compound	symmetry	case	method	remark	result
indium monosulfide (InS)	-	2D sheet, bilayer, 180° twist, S on top of S	PBE+D3(BJ)	-	computed smallest direct gap 1.595 eV
CoIrNi2Cu4	Pc	2 + 2 superlattice	DFT (PBE)	-	N(E) within ~0.4 eV of EF 0.938 states/eV per atom; spin polarisation near the Fermi level -41.55 %; maximum spin magnetic moment on a single atom 1.527 Bohr magnetons
ordered Mg0.25Cd0.75Se	P-43m, cubic	-	DFT (PBE)	-	volume per atom 29.0 A^3/atom
Bi2Pt2GdLa	P-4m2, tetragonal	superlattice, 1/1 stacking	DFT (r2SCAN)	-	maximum spin magnetic moment on a single atom 6.826 Bohr magnetons
TiTaWVC2	Pm	2 + 2 superlattice	DFT (r2SCAN)	-	N(E) within ~0.4 eV of EF 0.396 states/eV per atom
ordered In0.5Ga0.5AlO3	Pm, monoclinic	superlattice, 2/2 stacking	revPBE	-	enthalpy of formation -2.08 eV per atom
GaSbSe3	Cc, monoclinic	-	DFT (PBE)	-	enthalpy of formation -0.37 eV per atom
Ga2TeSe	-	sheet	r2SCAN+D3(BJ)	-	a 3.916 Å; average nearest-neighbor distance 2.497 Å; thickness t measured between outermost atomic centres 4.844 Å
AlTaScAs	Pm, monoclinic	-	DFT (PBE)	-	volume per atom 17.6 A^3/atom
SnSSe	-	2D sheet, 2L, θ = 180°, S atop Se	PBE+D3(BJ)	-	a 3.735 Å; average nearest-neighbor distance 2.636 Å; thickness t measured between outermost atomic centres 9.850 Å; centre-to-centre interlayer spacing 6.767 Å
cadmium fluoride (CdF2)	-	2D sheet, two monolayers in the same orientation, fluorine above fluorine	DFT (LDA)	-	interlayer binding energy of the bilayer 0.098 J/m^2
Bi2Se2Te	-	2D sheet, 2L, θ = 180°, Se atop Te	HSE06@PBE	-	computed bandgap energy 1.21 eV
In2EuSiGe	P4mm, tetragonal	superlattice, 1/1 stacking	PET-OMat-S (machine-learned potential)	-	enthalpy of formation -0.08 eV per atom
Pb2STe	Pm	-	DFT (PBEsol)	doubtful: it includes the strain energy of another functional's geometry	enthalpy of formation -0.38 eV per atom
CdMg2P2	P-4m2, tetragonal	-	PBE+D3	-	computed bandgap energy 0.00 eV
ordered Zr0.5Ti0.5Si	Pmn21, orthorhombic	-	DFT (PBEsol)	-	enthalpy of formation -0.93 eV per atom